Simulation summary

PBE gives Li2HfMoO6 in C2 (-0.8% biaxial strain in the (010) plane) a total energy per atom referenced to zero strain of 0.777 meV atom⁻¹ and a ⟨σ∥⟩ (tension positive) of -0.962 GPa.
optB88-vdW predicts that NbP (niobium phosphide) in I4_1md ((001)-plane biaxial strain: -3%) has a total energy per atom referenced to zero strain of 33.17 meV atom⁻¹ and a ⟨σ∥⟩ (tension positive) of -11.22 GPa.
rigid-ion Morse (force field) predicts that Ba2ZrTiO6 (barium zirconium titanium oxide) in P4/mmm ((100)-plane biaxial strain: +1%) has a total energy per atom referenced to zero strain of 2.910 meV atom⁻¹ and a ⟨σ∥⟩ (tension positive) of 3.327 GPa.
PET-OMat-S (machine-learned potential) predicts that CuPt-ordered InSb0.5As0.5 ((0001)-plane biaxial strain: +1.2%) has a total energy per atom referenced to zero strain of 2.828 meV atom⁻¹ and a ⟨σ∥⟩ (tension positive) of 1.083 GPa.
PET-OMat-S (machine-learned potential) gives Fe3Ni5 in Pmm2 (-1% biaxial strain in the (001) plane) a total energy per atom referenced to zero strain of 2.450 meV atom⁻¹ and a ⟨σ∥⟩ (tension positive) of -3.585 GPa.
r²SCAN+rVV10 gives InGa3Se3S in P3m1 (+3% uniaxial strain along [1-100]) a total energy per atom referenced to zero strain of 5.777 meV atom⁻¹ and a longitudinal stress in uniaxial tension (+) or compression (−) of 2.457 GPa.
SevenNet-l3i5 (machine-learned potential) gives ZnCdGa4O8 in F-43m (-4.5% biaxial strain in the (001) plane, other dimensions held) a total energy per atom referenced to zero strain of 56.30 meV atom⁻¹ and a ⟨σ∥⟩ (tension positive) of -19.40 GPa.
PBEsol predicts that In3PAsSb in Cm ((100)-plane biaxial strain: +1.2%) has a total energy per atom referenced to zero strain of 2.253 meV atom⁻¹ and a ⟨σ∥⟩ (tension positive) of 1.236 GPa.
PBEsol gives PtCu3Al4 intermetallic in P4/mmm ((001)-plane biaxial strain: -1.5%) (remark: doubtful) a total energy per atom referenced to zero strain of 1.050 meV atom⁻¹.
PET-OMat-S (machine-learned potential) gives Pt2Ni2SiGe3 in Pm (+2.4% strain applied along the [010] axis) a total energy per atom referenced to zero strain of 1.600 meV atom⁻¹ and a longitudinal stress in uniaxial tension (+) or compression (−) of 1.510 GPa.
PET-MAD-S 1.6 (machine-learned potential) predicts that LiCuIn2Te4 (lithium copper indium telluride) in I-4 ((001)-plane biaxial strain: +3%) has a total energy per atom referenced to zero strain of 6.564 meV atom⁻¹ and a ⟨σ∥⟩ (tension positive) of 1.087 GPa.
PBEsol gives CdZnSnGeO6 in R3 (+3.6% shear deformation between [0001] and [1-100]) a total energy per atom referenced to zero strain of 1.224 meV atom⁻¹ and a τ of 0.940 GPa.
GFN1-xTB (tight binding) predicts that Ti4C3 in R-3m (-1.5% biaxial strain in the (10-10) plane) (remark: doubtful: it relaxed to a cell whose proportions differ from the given one's by over 8%) has a total energy per atom referenced to zero strain of 1.862 meV atom⁻¹ and a ⟨σ∥⟩ (tension positive) of -1.656 GPa.
PBEsol predicts that GeSiC2 in P3m1 (-1% biaxial strain in the (0001) plane) has a total energy per atom referenced to zero strain of 3.980 meV atom⁻¹ and a ⟨σ∥⟩ (tension positive) of -5.621 GPa.
Stillinger-Weber (force field) gives Cd4SSeTe2 in P3m1 ((0001)-plane biaxial strain: -0.75%) a total energy per atom referenced to zero strain of 0.983 meV atom⁻¹ and a ⟨σ∥⟩ (tension positive) of -0.702 GPa.
MACE-MPA-0 (machine-learned potential) gives Ni3Sn2Bi2 intermetallic in Cm ((010)-plane biaxial strain: -3%) a total energy per atom referenced to zero strain of 13.84 meV atom⁻¹ and a ⟨σ∥⟩ (tension positive) of -4.008 GPa.
r2SCAN gives rock-salt CdS in Fm-3m (+4.5% biaxial strain in the (001) plane) a total energy per atom referenced to zero strain of 29.65 meV atom⁻¹ and a ⟨σ∥⟩ (tension positive) of 4.838 GPa.
PET-OMat-S+D3(BJ) (machine-learned potential) predicts that ordered ZnS0.625Se0.375 in P3m1 ((0001)-plane biaxial strain: +2%) has a total energy per atom referenced to zero strain of 7.201 meV atom⁻¹ and a ⟨σ∥⟩ (tension positive) of 2.690 GPa.
PET-OMat-S (machine-learned potential) predicts that a sheet of W3MoS7Te (+2.4% biaxial strain in its plane) has a total energy per atom referenced to zero strain of 15.55 meV atom⁻¹ and a mean in-plane stress (σxx + σyy)/2 (negative in compression) of 3.334 N/m.
PET-OMAD-S (machine-learned potential) predicts that Hf6CN3 in Pm (biaxially strained by +1.5% in the (100) plane, cell otherwise fixed) has a total energy per atom referenced to zero strain of 8.858 meV atom⁻¹ and a ⟨σ∥⟩ (tension positive) of 6.585 GPa.
PBEsol gives ordered CdS0.375Te0.625 in P3m1 (+2% strain along the [0001] axis, no transverse cell relaxation) a total energy per atom referenced to zero strain of 2.415 meV atom⁻¹ and a longitudinal stress in uniaxial tension (+) or compression (−) of 1.488 GPa.
PBEsol gives Cd2AsBr in P3m1 (+0.5% biaxial strain in the (0001) plane) a total energy per atom referenced to zero strain of 0.315 meV atom⁻¹ and a ⟨σ∥⟩ (tension positive) of 0.444 GPa.
HSE06+D3(BJ) gives an ultrathin sheet of Sb2Se2Te (in-plane strain: +2.25%, biaxial) (remark: doubtful: it includes the strain energy of another functional's geometry) a total energy per atom referenced to zero strain of 17.66 meV atom⁻¹.
PET-OMAD-S+D3(BJ) (machine-learned potential) gives In2Ga3P3As2 in Cm ((100)-plane biaxial strain: -2.25%) a total energy per atom referenced to zero strain of 9.827 meV atom⁻¹ and a ⟨σ∥⟩ (tension positive) of -3.138 GPa.
PBE predicts that Zr5Ge3 (zirconium germanide) in P6_3/mcm (+2% strain applied along the [0001] axis) (remark: doubtful) has a total energy per atom referenced to zero strain of 5.201 meV atom⁻¹.
PBEsol gives zinc-blende Si0.5Ge0.5 (biaxially strained by +1.6% in the (110) plane, cell otherwise fixed) a total energy per atom referenced to zero strain of 6.461 meV atom⁻¹ and a ⟨σ∥⟩ (tension positive) of 3.054 GPa.
PBEsol gives an ultrathin sheet of CuSnO2 (copper tin oxide) (uniaxial strain εxx = -1%, x ∥ shortest lattice vector) a total energy per atom referenced to zero strain of 0.763 meV atom⁻¹.
rev-vdW-DF2 predicts that FeNbTe4 (iron niobium telluride) in Pm ((001)-plane biaxial strain: -3%) (remark: doubtful) has a total energy per atom referenced to zero strain of 15.17 meV atom⁻¹.
PET-MAD-S 1.6 (machine-learned potential) predicts that TaSbO5 in P2/m ((001)-plane biaxial strain: -2.4%) has a total energy per atom referenced to zero strain of 22.48 meV atom⁻¹ and a ⟨σ∥⟩ (tension positive) of -12.44 GPa.
PET-OMat-S (machine-learned potential) predicts that Zr6CoAl2 intermetallic in P-62m (+4.5% strain applied along the [11-20] axis) has a total energy per atom referenced to zero strain of 13.43 meV atom⁻¹ and a longitudinal stress in uniaxial tension (+) or compression (−) of 4.705 GPa.
WC predicts that Li2LuCl5 (lithium lutetium chloride) in I4/m (-2.25% strain along the [110] axis, no transverse cell relaxation) has a total energy per atom referenced to zero strain of 1.304 meV atom⁻¹ and a longitudinal stress in uniaxial tension (+) or compression (−) of -0.858 GPa.
PET-OMAD-S+D3(BJ) (machine-learned potential) predicts that CaMg2Sb2 (calcium magnesium antimonide) in P-3m1 (+1% strain applied along the [11-20] axis) has a total energy per atom referenced to zero strain of 0.570 meV atom⁻¹ and a longitudinal stress in uniaxial tension (+) or compression (−) of 0.702 GPa.